First-principles data

Within r2SCAN+rVV10, HgZn2Se3 (mercury zinc selenide) (Cc, #9) is found to have a maximum acousto-optic figure of merit M_2 for longitudinal waves of 24.09 10⁻¹⁵ s³/kg, a highest value of the Brillouin figure n⁷p²/(ρv) of 113.7 10⁻⁹ m² s/kg, a pressure derivative of the average refractive index (dn/dP) of -10.20 10⁻³ per GPa and a maximum stress-optic coefficient of 24.7 per TPa.
ordered CdTe0.8Se0.2 (P3m1, #156) was studied in r2SCAN+rVV10, where its maximum acousto-optic figure of merit M_2 for longitudinal waves equals 14.50 10⁻¹⁵ s³/kg, its highest value of the Brillouin figure n⁷p²/(ρv) equals 15.4 10⁻⁹ m² s/kg, its pressure derivative of the average refractive index (dn/dP) equals -7.41 10⁻³ per GPa and its maximum stress-optic coefficient equals 39.7 per TPa.
Hg2CdZnS4 (mercury cadmium zinc sulfide) (I-42m, #121) was studied in r2SCAN+rVV10, where its maximum acousto-optic figure of merit M_2 for longitudinal waves equals 29.90 10⁻¹⁵ s³/kg, its highest value of the Brillouin figure n⁷p²/(ρv) equals 175.8 10⁻⁹ m² s/kg, its pressure derivative of the average refractive index (dn/dP) equals -9.27 10⁻³ per GPa and its maximum stress-optic coefficient equals 44.41 per TPa.
Within r2SCAN meta-GGA, cubic perovskite SrGeO3 is found to have a maximum acousto-optic figure of merit M_2 for longitudinal waves of 6.47 10⁻¹⁵ s³/kg, a highest value of the Brillouin figure n⁷p²/(ρv) of 340.8 10⁻⁹ m² s/kg, a pressure derivative of the average refractive index (dn/dP) of -7.29 10⁻³ per GPa and a maximum stress-optic coefficient of 4.08 per TPa.